Computed values

Q: What does HSE06 give for a Ga dangling bond (backed by three N) with added NH2 near the interface of SiO2 on the polar faces of GaN (0.7 Å into the GaN from interface 1, the Ga face, (0001), of GaN against SiO2) (remark: one site in one model; a metastable level; a lower structure may be missing; the passivant also bonds to other atoms; its depth differs with its charge; this method missed its lab check)?
A: The transition level above valence band of GaN (+2/+1) is 1.06 eV and the transition level above valence band of GaN (+1/0) is 0.37 eV.